HSE06-D3(BJ)//r²SCAN+rVV10 run on bare monoclinic ZrO2(-111), etch step *ZrCl + *O + HCl(g) → *ZrCl-Cl + *O-H, where Cl is shared with Zr (HCl splitting its H-Cl bond; once the site has reacted with 1 HCl), 1.33 nm² cell (remark: not checked against measurements) finished: energy of the product relative to the separated reactants = -0.87 eV
RPBE//rev-vdW-DF2 run on Al-to-Ru ligand transfer on Al/Ru-terminated RuAl(110) (Al(CH3CH(CH2)CH3)3F* + RuF4* → Al(CH3CH(CH2)CH3)2F* + Ru(CH3CH(CH2)CH3)F4*) (remark: this method puts whole depositions too far uphill) finished: reaction energy E_rxn, non-interacting separate adsorbates = -0.89 eV
optB88-vdW//rev-vdW-DF2 run on the reaction H2* → 2 H* on Si-terminated Mo5Si3(110) (remark: not checked against measurements) finished: reaction energy E_rxn, non-interacting separate adsorbates = -0.96 eV
r²SCAN+rVV10//rev-vdW-DF2 run on reaction HfH(cyclo[CCHCHCHCH])(NH)* → HfH(NH)* + cyclo[CCHCHCHCH]* on Hf/N-terminated HfN(100) (remark: this method puts whole depositions too far uphill) finished: reaction energy E_rxn, non-interacting separate adsorbates = 1.53 eV
r²SCAN+rVV10//rev-vdW-DF2 run on decomposition of *CH3OH to *CH3 and *OH on PF3-modified Mo(110) (PF3 coverage 3.6 nm⁻²), lateral cell area: 1.12 nm² (remark: not checked against measurements) finished: reaction energy E_rxn, non-interacting separate adsorbates = -1.95 eV
RPBE//rev-vdW-DF2 run on reaction Ti(N(CH3)2)2(NH)Cl* → Ti(N(CH3)2)2(HCl)N* on N/Ti-terminated TiN(100) (remark: this method puts whole depositions too far uphill) finished: reaction energy E_rxn, non-interacting separate adsorbates = 2.24 eV
optB88-vdW//rev-vdW-DF2 run on the reaction CH2C(O)CHC(CH2)O* + O* → CH2C(O)CHC(CH)O* + OH* on Ir(100) (remark: not checked against measurements) finished: reaction energy E_rxn, non-interacting separate adsorbates = -0.02 eV
RPBE//rev-vdW-DF2 run on H2O* dissociation to OH* + H* on CH2CHCH2/Rh(211) with 2.8 CH2CHCH2 species/nm², lateral cell area: 1.07 nm² (remark: not checked against measurements) finished: reaction energy E_rxn, non-interacting separate adsorbates = -0.01 eV